Simulation summary

ReSTe [P63mc] by PBE+D3(BJ) (remark: without LO-TO splitting) → highest phonon wavenumber at q = 0 (without LO–TO splitting) 379 cm⁻¹
TaNbRu2 [P4/mmm] by PET-MAD-S 1.6 (machine-learned potential) (remark: without LO-TO splitting) → highest phonon wavenumber at q = 0 (without LO–TO splitting) 193 cm⁻¹
W2GeSi3 [P4mm] by DFT-PBE (remark: without LO-TO splitting) → highest phonon wavenumber at q = 0 (without LO–TO splitting) 425 cm⁻¹
AlGaInAs3 [Imm2] by DFT-PBE (remark: without LO-TO splitting) → highest phonon wavenumber at q = 0 (without LO–TO splitting) 348 cm⁻¹
VAlC2 [P63mc] by PET-OMat-S (machine-learned potential) (remark: without LO-TO splitting) → highest phonon wavenumber at q = 0 (without LO–TO splitting) 859 cm⁻¹
WMo2Si6 [C222] by DFT-PBEsol (remark: without LO-TO splitting) → highest phonon wavenumber at q = 0 (without LO–TO splitting) 421 cm⁻¹
AuAlGa [F-43m] by DFT-PBEsol (remark: without LO-TO splitting) → highest phonon wavenumber at q = 0 (without LO–TO splitting) 234 cm⁻¹
AgNiMn2 [P4/mmm] by MACE-MPA-0 (machine-learned potential) (remark: without LO-TO splitting) → highest phonon wavenumber at q = 0 (without LO–TO splitting) 218 cm⁻¹
AlGaInN3 [P3m1] by DFT-PBE (remark: without LO-TO splitting) → highest phonon wavenumber at q = 0 (without LO–TO splitting) 723 cm⁻¹
ordered In0.5Ga0.5Se [P-3m1] by MACE-MPA-0+D3(BJ) (machine-learned potential) (remark: without LO-TO splitting) → highest phonon wavenumber at q = 0 (without LO–TO splitting) 260 cm⁻¹
SnHfSr2O6 [I4/m] by MACE-MPA-0+D3(BJ) (machine-learned potential) (remark: without LO-TO splitting) → highest phonon wavenumber at q = 0 (without LO–TO splitting) 765 cm⁻¹
SnPb2Se2Te [Imm2] by DFT-PBEsol (remark: without LO-TO splitting) → highest phonon wavenumber at q = 0 (without LO–TO splitting) 129 cm⁻¹